We ran r2SCAN on Ca₆Au₃Ge₅ (Cm) and found that its states at the Fermi level is 0.36 per eV per atom.

When PtAlTeO₆ (P4₂nm) is calculated with r2SCAN, the states at the Fermi level is 0.26 per eV per atom.